Relaxed structures from a DFT study of these cases:
- the etch step (*Si)GeCl3 + H(g) → *Si• + GeHCl3(g) (H• breaking the last Ge-Si back bond, from the Ge side; once the site has reacted with 2 Cl2) on Si0.5Ge0.5(100)-(2×1), with one Cl on each dimer atom
- the etch step H(g) → H (on the site's own Ge), with the surface's Si-Si and Ge-Cl parted, and Si-Cl formed (the first reaction of H• near the Ge-Si back bond of (*Si)GeCl3; once the site has reacted with 2 Cl2) on Si0.5Ge0.5(100)-(2×1), with one Cl on each dimer atom

They can include metastable forms, forms that only their symmetry keeps from distorting, and reference structures, such as a clean host or a free molecule. Many lattices were held, and may come from another functional. Learned potentials proposed many of the starting structures, and made any amorphous part.

A slab (12 Cl, 28 Ge, 17 H and 28 Si atoms, net moment 1 μB), relaxed in r2SCAN+rVV10 with the first 32 atoms held:
85
Lattice="11.0667 0 0 0 11.0667 0 0 0 27.5" pbc="T T F"
H 3.596 0.844 6.008
H 9.13 0.837 6.005
H 4.705 1.918 6.013
H 10.255 1.961 6.027
H 0.814 3.578 6.035
H 6.37 3.603 6.013
H 1.926 4.693 6.019
H 7.489 4.716 6.039
H 9.122 6.337 6.039
H 3.593 6.367 6
H 4.722 7.495 6.027
H 10.248 7.492 6.04
H 0.82 9.111 6.042
H 6.348 9.117 6.04
H 1.931 10.231 6.012
H 7.464 10.232 6.009
Ge 2.767 0 6.954
Ge 8.3 0 6.954
Si 0 2.767 6.954
Ge 5.533 2.767 6.954
Ge 2.767 5.533 6.954
Si 8.3 5.533 6.954
Si 0 8.3 6.954
Si 5.533 8.3 6.954
Si 1.383 1.383 8.337
Ge 6.917 1.383 8.337
Si 4.15 4.15 8.337
Ge 9.683 4.15 8.337
Si 1.383 6.917 8.337
Si 6.917 6.917 8.337
Ge 4.15 9.683 8.337
Ge 9.683 9.683 8.337
Si 2.747 2.739 9.652
Si 0.032 5.519 9.69
Ge 5.525 5.573 9.72
Ge 2.758 8.295 9.744
Si 8.256 8.297 9.709
Si 5.523 11.04 9.712
Ge 0.022 0.045 9.771
Ge 8.332 2.759 9.779
Si 1.319 4.023 11.001
Si 6.96 4.228 11.035
Ge 9.705 6.934 11.047
Ge 4.113 1.331 11.062
Si 1.468 9.749 11.102
Si 9.703 1.388 11.204
Ge 4.16 6.969 11.245
Ge 6.816 9.632 11.163
Ge 5.569 2.816 12.299
Ge 2.704 5.363 12.361
Si 8.263 5.601 12.407
Ge 0.064 8.413 12.43
Ge 8.258 11.055 12.525
Si 0.024 2.74 12.556
Si 2.792 11.007 12.576
Si 5.482 8.357 12.797
Ge 1.237 6.689 13.734
Ge 4.193 4.113 13.803
Ge 9.629 4.215 13.827
Si 9.645 9.649 13.832
Si 1.419 1.313 13.892
Ge 6.876 1.5 13.85
Si 6.942 6.875 13.941
Si 4.177 9.87 14.213
Ge 3.245 2.314 15.124
Ge 7.741 3.406 15.116
Si 5.96 5.079 15.083
Si 10.525 5.984 15.124
Cl 2.97 6.865 15.145
Ge 8.85 7.766 15.123
Si 11.052 10.951 15.119
Si 5.126 0.735 15.219
Cl 0.801 9.304 16.089
Cl 10.116 1.006 16.53
Ge 3.615 9.152 16.574
Cl 5.732 8.689 16.834
Cl 6.099 0.854 17.024
Cl 2.592 3.158 17.005
Cl 5.421 5.368 17.025
Cl 0.075 5.589 17.014
Cl 8.262 3.451 17.228
Cl 8.743 8.26 17.231
Cl 3.107 11.035 17.579
Cl 2.829 7.854 18.134
H 2.207 9.656 20.545

A slab (9 Cl, 27 Ge, 16 H and 28 Si atoms, net moment 1 μB), relaxed in r2SCAN+rVV10 with the first 32 atoms held:
80
Lattice="11.0667 0 0 0 11.0667 0 0 0 27.5" pbc="T T F"
H 3.596 0.844 6.008
H 9.13 0.837 6.006
H 4.704 1.918 6.013
H 10.255 1.961 6.027
H 0.814 3.578 6.035
H 6.37 3.603 6.013
H 1.926 4.693 6.019
H 7.489 4.716 6.039
H 9.122 6.337 6.039
H 3.593 6.368 6
H 4.722 7.494 6.027
H 10.248 7.492 6.04
H 0.82 9.111 6.042
H 6.348 9.117 6.04
H 1.931 10.231 6.012
H 7.464 10.232 6.009
Ge 2.767 0 6.954
Ge 8.3 0 6.954
Si 0 2.767 6.954
Ge 5.533 2.767 6.954
Ge 2.767 5.533 6.954
Si 8.3 5.533 6.954
Si 0 8.3 6.954
Si 5.533 8.3 6.954
Si 1.383 1.383 8.337
Ge 6.917 1.383 8.337
Si 4.15 4.15 8.337
Ge 9.683 4.15 8.337
Si 1.383 6.917 8.337
Si 6.917 6.917 8.337
Ge 4.15 9.683 8.337
Ge 9.683 9.683 8.337
Si 2.729 2.787 9.647
Si 0.039 5.528 9.695
Ge 5.534 5.533 9.726
Ge 2.753 8.279 9.738
Si 8.286 8.29 9.698
Si 5.541 11.051 9.713
Ge 11.055 0.051 9.764
Ge 8.322 2.749 9.789
Ge 4.108 1.383 11.006
Si 1.328 4.082 11.051
Si 6.936 4.171 11.085
Ge 9.712 6.919 11.063
Si 1.413 9.722 11.053
Ge 6.907 9.665 11.139
Si 9.69 1.397 11.234
Ge 4.15 6.917 11.219
Ge 5.543 2.759 12.4
Si 8.275 5.557 12.403
Si 2.75 11.049 12.399
Ge 2.702 5.392 12.497
Ge 0.079 8.382 12.464
Si 0.004 2.783 12.557
Si 5.534 8.334 12.611
Ge 8.306 11.057 12.639
Si 1.415 1.33 13.798
Si 6.947 6.883 13.84
Si 4.135 9.801 13.789
Ge 4.176 4.088 13.924
Ge 9.596 4.208 13.91
Ge 1.281 6.77 13.89
Si 9.759 9.641 13.933
Ge 6.805 1.404 14.008
Ge 3.238 2.175 15.128
Si 5.945 5.174 15.095
Ge 8.796 7.782 15.12
Si 4.955 0.412 15.162
Ge 7.639 3.398 15.189
Si 10.501 6.002 15.201
Si 0.097 11.036 15.179
Cl 2.882 7.377 15.305
Cl 9.998 1.19 16.335
Cl 1.301 9.995 16.465
Cl 5.469 5.758 16.997
Cl 2.622 2.671 17.147
Cl 11.025 5.543 17.116
Cl 8.279 8.358 17.146
Cl 5.4 10.929 17.083
Cl 7.881 3.232 17.347

A slab (12 Cl, 28 Ge, 17 H and 28 Si atoms, net moment 1 μB), relaxed in r2SCAN+rVV10 with the first 32 atoms held:
85
Lattice="11.0667 0 0 0 11.0667 0 0 0 27.5" pbc="T T F"
H 3.596 0.844 6.008
H 9.13 0.837 6.005
H 4.705 1.918 6.013
H 10.255 1.961 6.027
H 0.814 3.578 6.035
H 6.37 3.603 6.013
H 1.926 4.693 6.019
H 7.489 4.716 6.039
H 9.122 6.337 6.039
H 3.593 6.367 6
H 4.722 7.495 6.027
H 10.248 7.492 6.04
H 0.82 9.111 6.042
H 6.348 9.117 6.04
H 1.931 10.231 6.012
H 7.464 10.232 6.009
Ge 2.767 0 6.954
Ge 8.3 0 6.954
Si 0 2.767 6.954
Ge 5.533 2.767 6.954
Ge 2.767 5.533 6.954
Si 8.3 5.533 6.954
Si 0 8.3 6.954
Si 5.533 8.3 6.954
Si 1.383 1.383 8.337
Ge 6.917 1.383 8.337
Si 4.15 4.15 8.337
Ge 9.683 4.15 8.337
Si 1.383 6.917 8.337
Si 6.917 6.917 8.337
Ge 4.15 9.683 8.337
Ge 9.683 9.683 8.337
Si 2.747 2.739 9.652
Si 0.033 5.519 9.691
Ge 5.526 5.572 9.72
Ge 2.758 8.295 9.744
Si 8.257 8.296 9.708
Si 5.524 11.039 9.712
Ge 0.022 0.044 9.77
Ge 8.334 2.757 9.779
Si 1.32 4.022 11.002
Si 6.963 4.229 11.034
Ge 9.706 6.935 11.048
Ge 4.116 1.333 11.06
Si 1.468 9.748 11.101
Si 9.704 1.387 11.205
Ge 4.159 6.967 11.244
Ge 6.817 9.629 11.163
Ge 5.57 2.82 12.298
Ge 2.704 5.362 12.363
Si 8.265 5.6 12.409
Ge 0.064 8.415 12.432
Ge 8.258 11.053 12.524
Si 0.026 2.738 12.559
Si 2.793 11.009 12.572
Si 5.484 8.351 12.795
Ge 1.236 6.69 13.734
Ge 6.877 1.5 13.846
Ge 4.195 4.114 13.805
Ge 9.631 4.215 13.83
Si 9.646 9.653 13.836
Si 1.424 1.312 13.894
Si 6.944 6.873 13.944
Si 4.181 9.869 14.203
Ge 3.251 2.314 15.125
Ge 7.745 3.4 15.118
Si 5.966 5.075 15.087
Si 10.526 5.985 15.127
Cl 2.97 6.865 15.146
Ge 8.852 7.767 15.125
Si 11.063 10.945 15.125
Si 5.129 0.731 15.214
Cl 0.808 9.283 16.074
Cl 10.15 0.988 16.559
Ge 3.616 9.147 16.557
Cl 5.739 8.668 16.786
Cl 6.108 0.828 17.018
Cl 2.6 3.162 17.006
Cl 5.432 5.36 17.031
Cl 0.077 5.599 17.019
Cl 8.268 3.429 17.228
Cl 8.745 8.261 17.233
Cl 3.098 11.039 17.549
Cl 2.851 7.861 18.136
H 5.076 9.759 19.572

A slab (12 Cl, 28 Ge, 17 H and 28 Si atoms, net moment 1 μB), relaxed in r2SCAN+rVV10 with the first 32 atoms held:
85
Lattice="11.0667 0 0 0 11.0667 0 0 0 27.5" pbc="T T F"
H 3.596 0.844 6.008
H 9.13 0.837 6.005
H 4.705 1.918 6.013
H 10.255 1.961 6.027
H 0.814 3.578 6.035
H 6.37 3.603 6.013
H 1.926 4.693 6.019
H 7.489 4.716 6.039
H 9.122 6.337 6.039
H 3.593 6.367 6
H 4.722 7.495 6.027
H 10.248 7.492 6.04
H 0.82 9.111 6.042
H 6.348 9.117 6.04
H 1.931 10.231 6.012
H 7.464 10.232 6.009
Ge 2.767 0 6.954
Ge 8.3 0 6.954
Si 0 2.767 6.954
Ge 5.533 2.767 6.954
Ge 2.767 5.533 6.954
Si 8.3 5.533 6.954
Si 0 8.3 6.954
Si 5.533 8.3 6.954
Si 1.383 1.383 8.337
Ge 6.917 1.383 8.337
Si 4.15 4.15 8.337
Ge 9.683 4.15 8.337
Si 1.383 6.917 8.337
Si 6.917 6.917 8.337
Ge 4.15 9.683 8.337
Ge 9.683 9.683 8.337
Si 2.736 2.786 9.642
Si 0.045 5.517 9.68
Ge 5.538 5.571 9.741
Si 8.221 8.315 9.686
Si 5.548 11.035 9.732
Ge 0 0.04 9.754
Ge 8.325 2.738 9.784
Ge 2.772 8.281 9.754
Ge 9.623 6.891 10.947
Ge 4.119 1.377 11.004
Si 1.368 4.094 11.053
Si 6.939 4.178 11.057
Si 1.402 9.694 11.06
Si 9.696 1.367 11.217
Ge 6.894 9.671 11.235
Ge 4.227 7.013 11.3
Ge 11.008 8.312 12.314
Si 2.71 0.02 12.361
Ge 5.551 2.785 12.358
Si 8.317 5.513 12.367
Si 0.04 2.736 12.495
Ge 2.792 5.43 12.461
Ge 8.353 11.031 12.68
Si 5.639 8.343 12.879
Ge 1.254 6.805 13.681
Si 1.374 1.276 13.788
Ge 9.708 4.188 13.802
Ge 6.82 1.437 13.934
Ge 4.197 4.101 13.902
Si 7.088 6.783 13.91
Si 9.782 9.517 13.954
Cl 2.521 8.565 14.31
Si 5.065 9.461 15.04
Ge 3.108 2.261 15.077
Ge 7.795 3.368 15.112
Si 6.04 5.041 15.078
Si 10.695 5.893 15.155
Ge 8.985 7.59 15.205
Si 0.073 10.959 15.191
Si 4.964 0.748 15.312
Cl 7.045 9.761 15.803
Cl 9.816 1.115 16.161
Cl 1.112 10.127 16.731
Cl 0.176 5.237 16.989
Cl 5.572 5.284 17.049
Cl 2.422 2.73 17.074
Cl 5.609 1.326 17.183
Cl 8.276 3.465 17.237
Cl 2.822 7.054 17.239
Ge 4.469 8.441 17.195
Cl 8.819 7.746 17.378
H 5.686 7.836 17.878
Cl 3.833 9.983 18.558

A slab (12 Cl, 28 Ge, 17 H and 28 Si atoms, net moment 1 μB), relaxed in r2SCAN+rVV10 with the first 32 atoms held:
85
Lattice="11.0667 0 0 0 11.0667 0 0 0 27.5" pbc="T T F"
H 3.596 0.844 6.008
H 9.13 0.837 6.005
H 4.705 1.918 6.013
H 10.255 1.961 6.027
H 0.814 3.578 6.035
H 6.37 3.603 6.013
H 1.926 4.693 6.019
H 7.489 4.716 6.039
H 9.122 6.337 6.039
H 3.593 6.367 6
H 4.722 7.495 6.027
H 10.248 7.492 6.04
H 0.82 9.111 6.042
H 6.348 9.117 6.04
H 1.931 10.231 6.012
H 7.464 10.232 6.009
Ge 2.767 0 6.954
Ge 8.3 0 6.954
Si 0 2.767 6.954
Ge 5.533 2.767 6.954
Ge 2.767 5.533 6.954
Si 8.3 5.533 6.954
Si 0 8.3 6.954
Si 5.533 8.3 6.954
Si 1.383 1.383 8.337
Ge 6.917 1.383 8.337
Si 4.15 4.15 8.337
Ge 9.683 4.15 8.337
Si 1.383 6.917 8.337
Si 6.917 6.917 8.337
Ge 4.15 9.683 8.337
Ge 9.683 9.683 8.337
Si 2.748 2.739 9.652
Si 0.032 5.519 9.691
Ge 5.525 5.572 9.721
Ge 2.758 8.294 9.744
Si 8.256 8.297 9.708
Si 5.523 11.04 9.712
Ge 0.022 0.045 9.771
Ge 8.332 2.758 9.779
Si 1.32 4.022 11.001
Si 6.961 4.228 11.036
Ge 9.704 6.934 11.047
Ge 4.114 1.332 11.062
Si 1.468 9.748 11.101
Si 9.703 1.388 11.205
Ge 4.16 6.969 11.245
Ge 6.817 9.631 11.163
Ge 5.571 2.816 12.299
Ge 2.704 5.362 12.362
Si 8.264 5.601 12.408
Ge 0.064 8.414 12.43
Ge 8.258 11.054 12.526
Si 0.025 2.739 12.557
Si 2.791 11.008 12.575
Si 5.483 8.357 12.797
Ge 1.237 6.69 13.734
Ge 4.194 4.112 13.803
Ge 9.633 4.217 13.829
Si 9.647 9.65 13.834
Si 1.419 1.312 13.895
Ge 6.879 1.501 13.852
Si 6.943 6.876 13.943
Si 4.178 9.873 14.21
Ge 3.246 2.314 15.125
Ge 7.745 3.408 15.117
Si 5.961 5.077 15.084
Si 10.526 5.986 15.127
Cl 2.971 6.867 15.144
Ge 8.851 7.767 15.125
Si 11.054 10.947 15.125
Si 5.128 0.736 15.219
Cl 0.809 9.297 16.086
Cl 10.12 0.987 16.548
Ge 3.621 9.149 16.566
Cl 5.743 8.674 16.794
Cl 6.111 0.841 17.022
Cl 2.58 3.162 17
Cl 5.419 5.36 17.026
Cl 0.08 5.605 17.019
Cl 8.274 3.455 17.225
Cl 8.747 8.26 17.234
Cl 3.118 11.033 17.575
Cl 2.851 7.854 18.134
H 5.789 9.978 19.528
